When a (10-10) slab of Mo2PtC (No. 164) (5.0 Å thick layer) is calculated with r²SCAN+SOC, the E_surf is 2.21 J m-2.
We ran r²SCAN+rVV10 on a neutral missing chlorine atom (v_{Cl}) (site 3 of 3) in KMnCl3 (No. 2) (30-site supercell) and found that its cell spin magnetic moment is 1 Bohr magnetons and its highest spin magnetic moment among all atomic sites is 4.384 Bohr magnetons.
We ran DFT-HSE06 on a (11-20) slab of La2PTe (No. 160) (12.7 Å thick layer) and found that its workfunction is 2.73 eV.
We ran DFT-HSE06 on a film, in (010) orientation, of InSn5 (~14 Å slab cut parallel to {110} of the tetragonal parent structure, with Pb occupying the outermost Sn sites) and found that its DOS near EF (about ±0.2 eV) is 0.418 states/eV per atom.
We ran rVV10 on an ultrathin sheet of InGeS3 (No. 12) (1L) and found that its valence band maximum below the vacuum level is 6.10 eV.
We ran DFT-PBEsol on Bi2PbSnO6 (No. 146) and found that its hole effective mass (harmonic mean over directions) is 1.345 mₑ and its maximum zone-centre vibrational frequency of the computational cell is 544.0 cm-1.
We ran DFT-PBEsol on a (010) slab of Rb2MgZn2Se4 (No. 12) (8.0 Å thick layer) and found that its calculated band gap is 1.37 eV.
We ran DFT-HSE06 on the (11-20) surface of SrIrCuZn (R3m) (4.3 Å film) and found that its DOS near EF (about ±0.2 eV) is 0.402 states/eV per atom.
When Ti4V2C3N3 (P4mm) is calculated with TM, the DOS near EF (about ±0.4 eV) is 0.419 states/eV per atom.
We ran SOGGA on molybdenum on the chromium site (Mo_{Cr}) in HfCrAs (No. 157) (1 out of 9) (remark: doubtful: it includes the strain energy of another functional's geometry) and found that its substitution energy E_sub is -0.15 eV.
When a (100) slab of PrRh2Si2 (No. 139) (6.1 Å thick layer) is calculated with PBEsol+U+SOC, the total magnetic moment per atom is 0.43 μ_B/atom.
We ran r²SCAN+rVV10 on the (010) surface of Sr2CoReO6 (P21/c) (11.0 Å film) (remark: not the ground state; doubtful) and found that its highest spin magnetic moment among all atomic sites is 2.491 Bohr magnetons.